According to r2SCAN+U, quadruple perovskite CeCu3Cr4O12 has a single-crystal elastic constant C11 of 397 GPa, a single-crystal elastic constant C12 of 144 GPa and a single-crystal elastic constant C44 of 109 GPa.

At the DFT (r2SCAN) level, Y2Pd3Au3 in R32, no. 155 (remark: elastically unstable) shows a single-crystal elastic constant C11 of 108 GPa, a single-crystal elastic constant C12 of 144 GPa, a single-crystal elastic constant C13 of 109 GPa, a single-crystal elastic constant C33 of 127 GPa, a single-crystal elastic constant C44 of 35.6 GPa and a single-crystal elastic constant C14 of 39.8 GPa.

According to DFT (r2SCAN), AgInTeS4 in Imma, no. 74 has a single-crystal elastic constant C44 of 24.6 GPa, a single-crystal elastic constant C55 of 26.5 GPa and a single-crystal elastic constant C66 of 11.0 GPa.

At the DFT (r2SCAN) level, HfPd4Pt3 in Immm, no. 71 shows a single-crystal elastic constant C11 of 284 GPa, a single-crystal elastic constant C12 of 170 GPa, a single-crystal elastic constant C13 of 178 GPa, a single-crystal elastic constant C22 of 282 GPa, a single-crystal elastic constant C23 of 175 GPa and a single-crystal elastic constant C33 of 275 GPa.

According to DFT (r2SCAN), Ta3W2Mo in P4/mmm, no. 123 has a single-crystal elastic constant C11 of 379 GPa, a single-crystal elastic constant C12 of 187 GPa, a single-crystal elastic constant C13 of 187 GPa, a single-crystal elastic constant C33 of 379 GPa, a single-crystal elastic constant C44 of 61.9 GPa and a single-crystal elastic constant C66 of 63.5 GPa.

At the DFT (r2SCAN) level, KTiS2 in R3m, no. 160 shows a single-crystal elastic constant C11 of 107 GPa, a single-crystal elastic constant C12 of 33.6 GPa, a single-crystal elastic constant C13 of 30.1 GPa, a single-crystal elastic constant C33 of 125 GPa, a single-crystal elastic constant C44 of 33.6 GPa and a single-crystal elastic constant C14 of -1.7 GPa.

At the DFT (r2SCAN) level, CrW3O12 in P1 shows a single-crystal elastic constant C24 of 26.8 GPa, a single-crystal elastic constant C25 of 2.3 GPa, a single-crystal elastic constant C26 of -0.5 GPa, a single-crystal elastic constant C34 of 22.3 GPa, a single-crystal elastic constant C35 of -2.4 GPa and a single-crystal elastic constant C36 of 2.8 GPa.

At the r2SCAN+U level, NaFe(SO4)F·2H2O in P21/m shows a single-crystal elastic constant C44 of 16.5 GPa, a single-crystal elastic constant C55 of 22.9 GPa, a single-crystal elastic constant C66 of 18.0 GPa, a single-crystal elastic constant C15 of -13.1 GPa, a single-crystal elastic constant C25 of -10.5 GPa and a single-crystal elastic constant C35 of -8.5 GPa.